Computed values

| formula | case | theory | remark | result |
|---|---|---|---|---|
| elementary step H2O* ⟶ OH* + H* on a Rh(111) surface precovered with hexafluoroacetylacetonate at 1.3 nm⁻² | 1.57 nm² cell, hfac: hexafluoroacetylacetonate | RPBE//rev-vdW-DF2 | not checked against measurements | reaction energy for separately adsorbed reactants and products 0.55 eV |
| β-Si3N4(0001) with 6.0 NH2 and 6.0 NH per nm² | etch step (*N)GeF3 + HF(g) → *NH + GeF4(g) (HF breaking the last Ge-N back bond; once the site has reacted with 2 HF; Ge in place of the reacting Si atom; the site also has a dative bond to *NH; the site also has a dative bond to *NH2), 1.50 nm² cell | rev-vdW-DF2//r2SCAN+rVV10 | not checked against measurements; other bonds change too; the reference surface relaxed to a lower form | reaction energy from separated reactants to separated products 0.56 eV |
| AlHCl* → AlH* + Cl* step on the (101) face of Al/Cu-terminated θ-CuAl2 | - | RPBE//rev-vdW-DF2 | this method puts whole depositions too far uphill | reaction energy for separately adsorbed reactants and products 0.14 eV |
| dissociation of adsorbed SiH3Cl into adsorbed SiH3 and adsorbed Cl on the Si-terminated (011) surface of PtSi (b < a < c setting) precovered with 17.7 Pt per nm² | lateral cell area: 1.58 nm² | rev-vdW-DF2 | not checked against measurements; an adsorbed state may be short-lived; it may split as it lands; a bond is so stretched that an adsorbate may be little more than its pieces | reaction energy for separately adsorbed reactants and products -1.21 eV |
| reaction Al(CH3O)* → Al* + CH3O* on Al-terminated D023-ZrAl3(110) | - | RPBE//rev-vdW-DF2 | this method puts whole depositions too far uphill | reaction energy for separately adsorbed reactants and products -0.49 eV |
| bond scission step NiCl2* → NiCl* + Cl* on the Ni/Si-terminated (111) facet of NiSi decorated with Ni adatoms at 7.8 nm⁻² | lateral cell area: 1.16 nm² | rev-vdW-DF2 | this method puts whole depositions too far uphill; it may split as it lands | reaction energy for separately adsorbed reactants and products -0.23 eV |
| Si30B8O72 glass (a borosilicate with cation ratio B:Si = 4:15) | reaction Si-O + NH3 → Si-NH2 + H-O of one molecule with one Si-O bond, at one 1.63 Å bond picked for a low transition state and for a low product, with the attacked Si bonded to 4 O, and the leaving O to 1 B and 1 Si at an angle of 137° to the bond | r2SCAN on r2SCAN+rVV10 geometries | the same calculation in r2SCAN+rVV10 missed its lab check on reaction energies; the glass is a bond-switching model | energy of the product minus that of the free molecule plus the empty glass -0.12 eV |
| CH3CH2I* → CH2CH2I* + H*, Ir(111), 2.5 Me-amd nm⁻² precoverage | 1.61 nm² cell, Me-amd: N,N'-dimethylacetamidinate | RPBE//rev-vdW-DF2 | not checked against measurements | reaction energy for separately adsorbed reactants and products 0.10 eV |
| reaction Hf(N(CH3)2)4(NH3)* → Hf(N(CH3)2)3(NH3)* + N(CH3)2* on Hf/N-terminated HfN(100) | - | r2SCAN+rVV10//rev-vdW-DF2 | this method puts whole depositions too far uphill | reaction energy for separately adsorbed reactants and products -0.47 eV |
| SiCl3CH3* → CH3* + SiCl3* on Co(0001) | - | RPBE//rev-vdW-DF2 | not checked against measurements | reaction energy for separately adsorbed reactants and products -0.04 eV |
| CH3O* → CH3* + O* on η2-CuAl(001) (Al/Cu-terminated, axis convention b < c < a) | - | rev-vdW-DF2 | not checked against measurements | reaction energy for separately adsorbed reactants and products -0.89 eV |
| splitting of an adsorbed H2 molecule into 2 H adatoms on Br-precovered Mo(321), Br coverage 7.2 nm⁻² | lateral cell area: 1.11 nm² | r2SCAN+rVV10//rev-vdW-DF2 | not checked against measurements | reaction energy for separately adsorbed reactants and products -1.38 eV |
| HfF4(100) | ligand transfer F* + SiBr4 → Br* + SiFBr3, which hands Br to a top Hf atom (originally bonded to 6 F), 1.52 nm² cell | rev-vdW-DF2//r2SCAN+rVV10 | not checked against measurements; the product has a lower form | reaction energy from the deepest bound state found to the separated products 0.73 eV |
| HCHO* → HCO* + H* on the N-terminated ε-TaN(10-11) surface | - | optB88-vdW//rev-vdW-DF2 | not checked against measurements | reaction energy for separately adsorbed reactants and products -0.71 eV |
| Si2H6* → 2SiH3* step on Si-terminated Mo3Si(110) + 8.9 Cl/nm² | lateral cell area: 1.35 nm² | RPBE//rev-vdW-DF2 | not checked against measurements; an adsorbed state may be short-lived; the layer rearranges into a higher form than its reference, and a lower one may exist | reaction energy for separately adsorbed reactants and products 2.92 eV |
| the reaction Al(CH3)2Cl2* → Al(CH3)2Cl* + Cl* on Al-terminated Ni2Al3(10-11) | - | optB88-vdW//rev-vdW-DF2 | this method puts whole depositions too far uphill | reaction energy for separately adsorbed reactants and products -0.27 eV |
| Si(100)-(2×1) slab fully F-capped at the dimers, one F per dimer atom | etch step (*Si)GeF3 → *SiF + GeF2(g) (GeF2 leaving; once the site has reacted with 2 F2; Ge in place of the reacting Si atom), A = 1.18 nm² per surface cell | HSE06-D3(BJ)//r2SCAN+rVV10 | r2SCAN+rVV10 missed its lab check on desorption | energy change of reaction through to fully separated products 0.53 eV |
| dissociation of adsorbed CoF2 into adsorbed CoF and F on the Co/Si-terminated CoSi2(110) surface | - | r2SCAN+rVV10//rev-vdW-DF2 | this method puts whole depositions too far uphill | reaction energy for separately adsorbed reactants and products -1.08 eV |
| surface reaction HCOOH* → CHOH* + O* over Ru(10-15) in the presence of 1.8 adsorbed acac groups per nm² | 1.69 nm² cell, acac: acetylacetonate | optB88-vdW//rev-vdW-DF2 | not checked against measurements | reaction energy for separately adsorbed reactants and products -0.62 eV |
| [Al(N(CH3)2)2(acac)](ad) → [Al(N(CH3)2)(acac)](ad) + N(CH3)2(ad) on RuAl(110) (Al/Ru termination) | acac: acetylacetonate | rev-vdW-DF2 | this method puts whole depositions too far uphill | reaction energy for separately adsorbed reactants and products 0.15 eV |
| elementary step CH3NC* → CH2NC* + H* on δ-phase Ni2Si(100) in the b < a < c axis setting (Ni termination) with Si pre-adsorbed at 15.3 per nm² | lateral cell area: 1.05 nm² | RPBE//rev-vdW-DF2 | not checked against measurements | reaction energy for separately adsorbed reactants and products 0.08 eV |
| CHCHCHCHCO(a) → CCHCHCHCO(a) + H(a) on the Pt(111) facet | - | rev-vdW-DF2 | not checked against measurements | reaction energy for separately adsorbed reactants and products -0.04 eV |
| dissociation of adsorbed Si2H6 into SiH3SiH2* and H* on Si-terminated MoSi2(112) (tetragonal phase) bearing 2.4 (CH3)3CN per nm² | lateral cell area: 1.65 nm² | r2SCAN+rVV10//rev-vdW-DF2 | not checked against measurements | reaction energy for separately adsorbed reactants and products -0.97 eV |
| dissociation of Ni(cyclo[CCHCHCHCH])* into Ni* and cyclo[CCHCHCHCH]* on the Al-terminated NiAl(100) surface | - | r2SCAN+rVV10//rev-vdW-DF2 | this method puts whole depositions too far uphill | reaction energy for separately adsorbed reactants and products 0.28 eV |
| α-quartz SiO2(0001) carrying 9.7 F per nm² | etch step (*O)2SiF2 + ClF3(g) → (*O)SiF3 + *OClF2 (ClF3 breaking the Si-O back bond), A = 1.44 nm² per surface cell | RPBE//r2SCAN+rVV10 | not checked against measurements | reaction energy relative to the separated reactants, at the most favorable site found 1.55 eV |
| H12Si108 model of a-Si:H with 10% H | reaction Si-Si + HCl → Si-Cl + H-Si of one molecule with one Si-Si bond, at one typical 2.29 Å bond, attacked Si bonded to 1 H and 3 Si, leaving Si bonded to 4 Si at 103°, 113° and 123° to the bond | r2SCAN on r2SCAN+rVV10 geometries | the same calculation in r2SCAN+rVV10 missed its lab check on reaction energies; a learned potential made the glass; other bonds change too; some cells of the glass have a lower form; the attacked bond doesn't fully break | energy of the product minus that of the free molecule plus the empty glass 0.98 eV |
| anatase TiO2(001) ALD starting surface with 4.7 terminal hydroxyls (OH) per nm² | reaction O-H* + Ti(NEtMe)4 → O-Ti(NEtMe)3* + HNEtMe (first ligand exchange), lateral cell area of 1.28 nm² | rev-vdW-DF2//r2SCAN+rVV10 | not checked against measurements | reaction energy from separated reactants to separated products -1.50 eV; reaction energy for the lowest-energy site found, between separated reactants and separated products -1.62 eV; E(adsorbed products) − E(separated reactants), before desorption -1.58 eV; product desorption energy 0.09 eV |
| a-MgSiO3 | reaction Si-O + H2 → Si-H + H-O of one molecule with one Si-O bond, at one 1.56 Å bond between the attacked Si (bonded to 4 O) and the leaving O (bonded to 1 Si and 1 Mg, bond angle 144°), selected for its low transition state | rev-vdW-DF2 on r2SCAN+rVV10 geometries | the same calculation in r2SCAN+rVV10 missed its lab check on reaction energies; a learned potential made the glass; the search is unsure in glasses with a metal; the attacked bond doesn't fully break | energy of the product minus that of the free molecule plus the empty glass 1.20 eV |
| (111) surface of germanium with one F atop every top-layer Ge atom | etch step (*Ge)GeF3 + F(g) → *Ge• + GeF4(g) (F• breaking the last Ge-Ge back bond; once the site has reacted with 2 F2), A = 1.25 nm² per surface cell | rev-vdW-DF2//r2SCAN+rVV10 | not checked against measurements; an adsorbed atom starts beneath the surface; its electronic state is in doubt | reaction energy from the separated reactants to the separated products -3.42 eV; energy of the adsorbed products relative to the separated reactants, before desorption -3.75 eV; E_des of the gaseous product 0.33 eV |
| MgF2(110) | ligand transfer F* + SiBr4 → Br* + SiFBr3, which hands Br to a top Mg atom (originally bonded to 5 F), A = 1.58 nm² per surface cell | ωB97M-V//r2SCAN+rVV10 | not checked against measurements; the ligand ends on another atom | reaction energy from the separated reactants to the separated products -0.18 eV; E_des of the gaseous product 0.46 eV |
| the reaction Ti(CH3)2* → Ti(CH3)* + CH3* on Si/Ti-terminated C54-TiSi2(131) (axes a < b < c) | - | optB88-vdW//rev-vdW-DF2 | this method puts whole depositions too far uphill | reaction energy for separately adsorbed reactants and products 0.90 eV |
| OSG network (SiCOH) of composition Si22C22O33H66 with as many CH3 groups as silicon atoms | reaction Si-CH3 + H2S → Si-SH + CH4 of one molecule with one Si-CH3 bond, attack on Si bonded to 3 O and 1 C, cleaving one typical 1.85 Å bond to C that carries 3 H and 1 Si, at 110°, 111° and 112° to that bond | PBE0-D3(BJ) on r2SCAN+rVV10 geometries | the same calculation in r2SCAN+rVV10 missed its lab check on reaction energies; the glass is a bond-switching model | reaction energy ΔE (from the isolated molecule and bare glass, byproduct released as gas, negative if favorable) -0.73 eV |